First-principles data

HISS predicts that a complex of one nitrogen vacancy and 2 hydrogen atoms near the interface of Al₂O₃ on GaN(0001) (1.5 Å from the Al₂O₃/Ga-face GaN(0001) interface (interface 1), on the GaN side) (remark: one site in one model; the defect moves or rebonds away from this site; includes a wider rearrangement of the stack; not checked against measurements) has a binding energy (positive if bound) relative to 2 free H atoms (charge +2 before and after) of 3.67 eV and a binding energy (positive if bound) relative to 2 free H atoms (charge +1 before and after) of 3.43 eV.

PBEsol on HSE06 geometries gives a rhodium-for-indium substitution in c-indium sesquioxide (charge +2, spin 1, on the In site with 6 O at a mean 2.18 Å, about Ci symmetry) a net spin on all the In atoms of 0.04 electrons, a net spin on all the O atoms of 0.99 electrons and a net spin on all the Rh atoms of 0.97 electrons.

rev-vdW-DF2 predicts that Pd interstitial inside the layer of free-standing monolayer 2H-MoSe₂ (remark: the same atoms are lower as another defect; not checked against measurements) has a binding energy of the free neutral atom to the sheet (positive if bound) of -0.67 eV.

r²SCAN+rVV10//rev-vdW-DF2 predicts that the elementary step *SiHCl₃ → *SiCl₃ + *H on the Ni/Si-terminated (010) facet of NiSi in the cell setting with b < a < c (remark: not checked against measurements) has a reaction energy (each species adsorbed separately) of -0.56 eV.

B3LYP-D4/C-PCM gives the second transition state in the aqueous cleavage of the Si-H bond of SiH(NH2)2-H (a cluster model of hydrogen-rich nitride or polysilazane) by F⁻ (3 further explicit waters, etchant at 1 mol/L, associative path; at this point: Si-F forms) a Si-H distance (bond to the leaving group) of 1.489 Å, a magnitude of the imaginary frequency of 133 cm-1, a Si-F distance (forming bond) of 2.372 Å and an angle between the forming bond and the bond to the leaving group of 76 degrees.

RPBE at r²SCAN's lattice gives interstitial silicon in 3C-silicon carbide (F-43m) (3C polytype, charge 0, C2v symmetry) a bond length Si-C (the shortest at the defect) of 1.777 Å.

DFT (PBEsol) predicts that Hf diffusion along the Σ5 (210)[001] symmetric tilt grain boundary in fcc Cu (remark: the same calculation in r2SCAN missed its lab check) has an energy of the substitutional Hf above the most stable state of Hf there of 0.33 eV, an energy of the pair of substitutional Hf and a vacancy on Cu sites above the most stable state of Hf there of 0.00 eV and an energy of the Hf interstitial or interstitialcy above the most stable state of Hf there of 0.41 eV.

hybrid DFT (HSE06) gives a nitrogen dangling bond with three Ga neighbours plus an added F atom, near the interface of SiO₂ grown on the polar faces of GaN (1.1 Å from the SiO₂/N-face GaN(000-1) interface (interface 2), on the GaN side) (remark: one site in one model; the site was built around H, so may be tight; a lower structure may be missing; the passivant doesn't stay bonded at the defect; the defect moves or rebonds away from this site; not checked against measurements) a binding energy (positive if bound) relative to a free F atom (charge -1 before and after) of 1.97 eV, a binding energy (positive if bound) relative to a free F atom (Fermi level at mid-gap of GaN) of 1.76 eV and a binding energy (positive if bound) relative to a free F atom (Fermi level at the CBM of GaN) of 2.91 eV.

DFT (r2SCAN) gives a pair made of a tin-for-gallium substitution and an indium-for-gallium substitution in monoclinic gallia (defect charge +1, Ga site with CN = 6, host d(Ga–O) = 1.94–2.07 Å) (remark: such values missed their lab check) an initial-state O 1s binding-energy shift from the perfect crystal (mean over 2 atoms 1.4 Å from the defect's centre) of 0.68 eV, an initial-state O 1s binding-energy shift from the perfect crystal (one atom 2.5 Å from the defect's centre, the lower in value of 2 sorts there) of 0.33 eV, an initial-state O 1s binding-energy shift from the perfect crystal (one atom 2.5 Å from the defect's centre, the higher in value of 2 sorts there) of 0.79 eV, an initial-state O 1s binding-energy shift from the perfect crystal (one atom 2.6 Å from the defect's centre, the lower in value of 2 sorts there) of 0.34 eV, an initial-state O 1s binding-energy shift from the perfect crystal (one atom 2.6 Å from the defect's centre, the higher in value of 2 sorts there) of 0.70 eV and an initial-state O 1s binding-energy shift from the perfect crystal (one atom 3.3 Å from the defect's centre, the lower in value of 2 sorts there) of 0.16 eV.

RPBE on r²SCAN+rVV10 geometries predicts that one Ti atom on free-standing monolayer 1H-MoS2 with one S vacancy in the upper face, at 4% biaxial tension (remark: not checked against measurements) has a barrier to pass through the sheet from where it lands (from above) of 2.94 eV and a barrier to pass through the sheet from where it lands (from below) of 1.22 eV.

rev-vdW-DF2 predicts that SiH₂CH₃ on the CH₃-modified Mo₃Si(110) slab (silicon termination, initial CH₃ surface density 7.4 per nm²) (in-plane cell area 1.35 nm²) (remark: the layer has a lower arrangement that the search missed) has a shortest bond from adsorbate Si to surface Mo of 2.40 Å, a shortest bond from adsorbate Si to surface Si of 2.57 Å, a shortest bond from adsorbate H to surface Mo of 1.76 Å, a C-H bond length within the adsorbate of 1.10 Å, a C-Si bond length within the adsorbate of 1.88 Å and a longest Si-H bond length within the adsorbate of 1.85 Å.

LDA on r²SCAN+rVV10 geometries predicts that a freestanding Hf₀.₅Zr₀.₅O₂ membrane with (101) faces and 6 cation layers, derived from the tetragonal P42/nmc polymorph (indexed on a 3.6 × 3.6 × 5.2 Å cell, Hf and Zr in alternate planes, bare, doped with 1 La for Hf and 1 F for O per 45 Å² cell, dopants in the middle layers) (remark: not checked against measurements; the doped film is only metastable) has a solution energy (taking up hexagonal La2O3 and HF and giving off monoclinic HfO2 and H2O) of -0.917 eV per La and a magnitude of the change on doping in the vacuum-level step of 0.18 eV.